First-principles data

At the HSE06 hybrid DFT level, cubic Cr3B7O13F (F-43c) shows a calculated electronic band gap of 4.83 eV. At the HSE06 hybrid DFT level, monoclinic CuZnGe2O6 (C2/c) shows a calculated electronic band gap of 3.67 eV. At the HSE06 hybrid DFT level, trigonal RbNiFeF6 (P312) shows a calculated electronic band gap of 4.38 eV. According to r2SCAN meta-GGA, monoclinic Zr6B2CS3 (C2/m) has a calculated electronic band gap of 0.00 eV. According to HSE06 hybrid DFT, triclinic C16H15ClN2O2S (P-1) has a calculated electronic band gap of 4.11 eV. At the HSE06 hybrid DFT level, cubic Ba6PoO8 (Fm-3m) shows a calculated electronic band gap of 3.23 eV. According to r2SCAN meta-GGA, Ac4Cu3GaO12 (Im-3m) has a calculated electronic band gap of 0.00 eV. According to HSE06 hybrid DFT, trigonal Rb2LiRhH6 (P-3m1) has a calculated electronic band gap of 4.68 eV. At the HSE06 hybrid DFT level, monoclinic Ni2Pt8Ge (C2/m) shows a calculated electronic band gap of 0.00 eV. According to HSE06 hybrid DFT, triclinic Sr10Mg5WMo4O30 (P-1) has a calculated electronic band gap of 3.59 eV. According to HSE06 hybrid DFT, HgPuBr6 (C2/m) has a calculated electronic band gap of 1.50 eV. According to HSE06 hybrid DFT, trigonal AuSbTeO6 (P-31c) has a calculated electronic band gap of 0.48 eV. According to HSE06 hybrid DFT, Cs2Yb2AsP (P4mm) has a calculated electronic band gap of 1.39 eV. According to r2SCAN meta-GGA, monoclinic CaIrF6 (C2/m) has a calculated electronic band gap of 0.56 eV. At the HSE06 hybrid DFT level, rhombohedral Ac2SnAt2 (R-3m) shows a calculated electronic band gap of 0.71 eV. According to r2SCAN meta-GGA, tetragonal Tb2MgPd2 (P4/mbm) (remark: 4f levels left out) has a calculated electronic band gap of 0.00 eV.